(Ca, Zr) co-substituted perovskite BaTiO3 (6 Ca on Ba sites and 6 Zr on Ti sites per 8 formula units), one SQS supercell, lattice and ions fully relaxed by LDA (remark: not checked against measurements; the perovskite cell's tilts and polarity may come from its cation order) → energy measured from the phase-separated perovskites 0.25 BaTiO3 + 0.75 CaZrO3 147.1 meV per formula unit